At the hybrid DFT (HSE06) level, ThMnSe3 [Cmcm] (remark: not the ground state) shows a maximum site-projected spin moment of 4.355 μB.
At the DFT (PBEsol) level, a V_Ti⁰ center (14-fold site) in Ti [#191] (36-atom cell, μi = μi(pure element)) shows an E_f of 3.29 eV.
At the DFT (PBE) level, a Sb_Ge center in cubic Mg2Ge (1 in every 8 substituted) shows a ΔE_sub of 0.09 eV.
At the DFT (r2SCAN) level, a Si_B center (next to 6 B) in boron subarsenide (B6As) (1 in every 24 substituted) shows a lattice parameter a of 6.178 Å, a c-axis lattice parameter of 12.16 Å, an average of the 6 shortest interatomic distances from the doping site of 2.037 Å and an atomic volume change ΔΩ/Ω0 of 3.933 %.
At the PW91 level, PtPdSc2Sb2 [#115] (remark: doubtful: it includes the strain energy of another functional's geometry) shows an alloy formation enthalpy from the F-43m parent compounds ScPdSb and ScPtSb of 1.729 meV per atom.
At the DFT (PBE) level, the wurtzite SnC(11-20) surface (H-terminated 10.7 Å slab) shows an ionization energy of 4.56 eV.
According to DFT (PBE), a (100) film of ScYN2 (~8 Å slab cut parallel to {110} of the cubic parent structure, with Ga occupying the outermost Y sites) has an electron affinity of 4.47 eV.
As measured, ZnSe (F-43m) has a surface energy of 0.6 J/m² ((110) face, fracture energy, fracture experiments). According to Stillinger-Weber (force field), the 4H-ZnSe(10-10) surface (10.3 Å thick) has a surface formation energy of 0.82 J/m^2.
According to DFT (PBE), NiPtGeSi [#26] has a cell volume per atom of 14.6 Å³ per atom.
At the hybrid DFT (HSE06) level, a sheet of BSb [Fmm2] (3 layers) (remark: doubtful: the cells may differ in a second way, such as a distortion that only some of them made, so their differences needn't come from the stated change) shows an electron affinity of 4.64 eV.
According to MACE-MPA-0 (machine-learned potential), PdFeMnSi [#216] (remark: without LO-TO splitting) has a top zone-centre optical mode of 257 cm^-1.
According to DFT (LDA), B2PN [Cm] (remark: doubtful) has a static dielectric constant ε0 of 9.5.
Experiment gives TiO2 (rutile, P42/mnm) a mean surface energy of 2.2 J/m² (anhydrous surface). According to Buckingham (force field), the (001) face of TiO2(B) (12.5 Å thick) has a surface formation energy of 1.04 J/m^2.
According to optB88-vdW, a Sb_Te center in ordered CdSe0.5Te0.5 [#160] (1 in every 7 substituted) (remark: doubtful) has a ΔE_sub of 1.51 eV.
According to DFT (PBEsol), IrPdGe [P4/nmm] has an enthalpy of formation of -0.25 eV per atom.
According to HSE06@PBE, the (100) surface of LaSi2NbO8 [I-4m2] (3.4 Å film) has a calculated minimum direct band gap of 3.489 eV.
According to DFT (PBEsol), AlIn2ScO6 [#146] has a lattice parameter a of 5.275 Å, a c-axis lattice parameter of 13.99 Å, a crystal density of 5.876 g/cm3, a nearest-neighbor distance averaged over all atoms of 1.985 Å and an average distance d_avg from In to the 6 nearest atoms of 2.200 Å.
According to DFT (PBEsol), a sheet of 1T-HfS2 [#164] (5L) has an ionization energy of 6.37 eV.
At the MACE-MPA-0+D3(BJ) (machine-learned potential) level, the Ti2N2O(010) surface [#36] (12.0 Å thick) shows a surface formation energy of 1.48 J/m^2.
At the DFT (r2SCAN) level, a Nb_Ti center (next to 2 Ge and 8 Si) in ordered TiGe0.5Si1.5 [#3] (6.25% Nb-doped) shows a D(E) averaged from about 0.4 eV below to about 0.4 eV above EF of 0.307 states/eV per atom.
According to DFT (LDA), a Si_Ni⁰ center in CaF2-type NiSi2 (supercell of 24 atoms) has a D(E) averaged from about 0.4 eV below to about 0.4 eV above EF of 0.284 states/eV per atom.
At the vdW-DF-cx level, a Sn_Se⁰ center in rocksalt SnSe (32-atom host supercell, Sn-rich regime) (remark: doubtful: it includes the strain energy of another functional's geometry) shows an E_f of 0.66 eV.
According to DFT (PBEsol), a Si_Pt⁰ center (next to 2 Ge and 4 Si) in ordered PtGe0.5Si0.5 [#51] (supercell of 32 atoms) has an average outward relaxation of the first-neighbor shell around the defect of -0.013 Å and a maximum change in position of a host atom of 0.184 Å.
At the DFT (LDA) level, β-AlCo shows a cell volume per atom of 11.0 Å³ per atom.
According to DFT (r2SCAN), the Ti2CaSrO6(100) surface [#121] (5.5 Å thick) has an electron affinity of 2.19 eV.
According to DFT (LDA), the Cr2TiSi6(001) surface [#21] (19.0 Å thick) (remark: doubtful) has a D(E) averaged from about 0.2 eV below to about 0.2 eV above EF of 0.593 states/eV per atom.
According to rev-vdW-DF2, WMoZn6N8 [#6] has a harmonic mean of the directional hole effective masses of 1.452 m_e and an alloy formation enthalpy from the Pmn21 parent compounds Zn3MoN4 and Zn3WN4 of 0.099 meV per atom.
According to DFT (PBE), a V_F⁰ center in a sheet of CdF2 (supercell of 36 atoms) (remark: doubtful) has a WF of 5.24 eV.
At the HSE06@PBE level, a sheet of Bi3SbTe6 [Cm] (1 layer) shows a calculated electronic band gap of 1.36 eV.
At the DFT (PBEsol) level, a N_O center (site 2 of 3) in GeSi2O6 [#5] (16.7% N-doped) shows a calculated width of the largest electronic gap close to EF of 3.156 eV and a calculated HOMO-LUMO energy gap ΔEHL of 0.661 eV.
According to GFN1-xTB (tight binding), InGaAl2P4 [R3m] has an elastic constant C44 of 28.96 GPa.
According to DFT (PBEsol), a neutral O interstitial in HfTiZr2O8 [I-42m] (24-atom cell, from the pure elements) has an E_f of 1.66 eV.